GGA-PBEsol run on ScFe4As2 [P42/mnm], (100) surface, 10.4 Å film (remark: doubtful) finished: magnetic moment = 0.82 μ_B/atom
r2SCAN+D3(BJ)-ATM run on Ga3AlPAs3 [P3m1], S substituting for P, 1 in 4 (remark: doubtful) finished: total spin moment per cell = 0.442 μB, maximum local spin moment = 0.037 μB
GGA-PBEsol run on tetragonal ZnAgMg2Ba [I4mm], Cd_Ag defect, substituted fraction x = 1/9 finished: density of states within about 0.4 eV of the Fermi energy = 0.675 states/eV per atom
OFR2 run on tetragonal Ga3RhCa [I4mm], (100)-oriented surface, 12.6 Å thick film (remark: doubtful: it includes the strain energy of another functional's geometry) finished: surface energy γ = 1.12 J m⁻²
r²SCAN run on V2Cu5Ni [P-4m2] finished: volumetric mass density = 8.428 g/cm3, mean NN distance = 2.461 Å, length of lattice vector a = 4.051 Å, lattice constant c = 5.742 Å, mean nearest-neighbour (NN) distance of nickel for a coordination number of 12 = 2.600 Å, mean nearest-neighbour (NN) distance of copper for a coordination number of 12 = 2.611 Å
GGA-PBEsol run on trigonal Cu3Sc3SeS5 [P31m] finished: calculated E_g = 0.73 eV
GGA-PBEsol run on tetragonal RuNiLaGe2 [I-4m2], Ni_Ru× defect, 25-atom supercell finished: density of states within about 0.4 eV of the Fermi energy = 0.687 states/eV per atom
SevenNet-l3i5 (machine-learned potential) run on rhombohedral Al2In3Sb5 [R3m], Si_Al defect (site 2 of 2), substituted fraction x = 1/8 finished: substitution energy = 0.97 eV
r²SCAN run on cubic CuV4Te8 [F-43m] finished: density of states within about 0.4 eV of the Fermi energy = 0.469 states/eV per atom, spin polarization near the Fermi level = 33.30 %, maximum local spin moment = 1.879 μB
HSE run on trigonal Dy2O2S (dysprosium oxysulfide) [P-3m1] (remark: doubtful) finished: calculated E_g = 3.62 eV
r2SCAN+SOC run on tetragonal AlLaCa2N [P4/mmm], V_Ca× defect, vs. pure elements, 30 atoms/cell finished: E_form = 2.45 eV
DFT-LDA run on Ge2PtSe2Te2 [C2/m], sheet, 2 layers finished: electron affinity = 5.14 eV